Task: estimate the r2SCAN with semicore states result for an In atom (bonded to 6 O at 2.09 to 2.48 Å) in a-InGaO (In:Ga = 3:1) (undefected host, quenched structure no. 4) (remark: such values missed their lab check, which had only other elements; a learned potential made the glass; the sign means little, as η is near 1).
Answer: quadrupole coupling C_Q of ¹¹⁵In 293 MHz